Calculated properties

formula; symmetry; case; method; result
ordered FeGa0.5Al0.5; Pm-3m, cubic; Cu on the Ga site (CuGa) (site 1 of 2), 1 out of 8; DFT (PBEsol); "density of states within about 0.4 eV of the Fermi energy 1.089 states/eV per atom; spin polarisation near the Fermi level -56.64 %; total spin moment m_s of the cell 12.24 Bohr magnetons; largest atomic spin magnetic moment 1.106 Bohr magnetons"
La2PdZn; P21/m; neutral Pd vacancy, 32-atom cell; r²SCAN+rVV10; density of states within about 0.4 eV of the Fermi energy 0.960 states/eV per atom
hafnium zirconium tantalum nitride (HfZr3Ta2N6); Cm, monoclinic; -; r2SCAN meta-GGA; density of states within about 0.4 eV of the Fermi energy 0.330 states/eV per atom
intermetallic PtPd3Bi8; R-3, rhombohedral; Ag on the Bi site (AgBi) (next to 1 Bi and 3 Pd), 1 out of 16; HSE06 hybrid DFT; density of states within about 0.4 eV of the Fermi energy 0.366 states/eV per atom
calcium platinum antimonide (Ca2Pt3Sb); R-3m, rhombohedral; neutral Sb-on-Ca antisite defect (SbCa), 24-atom supercell; HSE06 hybrid DFT; density of states within about 0.4 eV of the Fermi energy 0.318 states/eV per atom
Hf2Cu3Ga; Fmmm; neutral Ga vacancy, 36-atom cell; r2SCAN meta-GGA; density of states within about 0.4 eV of the Fermi energy 0.673 states/eV per atom
intermetallic Co3Pt2Ni3; P-4m2, tetragonal; Zn on the Co site (ZnCo) (next to 2 Co, 6 Ni and 4 Pt), 1 out of 12; DFT (PBEsol); "density of states within about 0.4 eV of the Fermi energy 1.214 states/eV per atom; spin polarisation near the Fermi level -54.98 %; total spin moment m_s of the cell 30.17 Bohr magnetons; largest atomic spin magnetic moment 1.845 Bohr magnetons"
InGa4As2Sb3; R3m, rhombohedral; Ge on the Sb site (GeSb) (site 3 of 3), 1 out of 9; SOGGA11; density of states within about 0.4 eV of the Fermi energy 0.145 states/eV per atom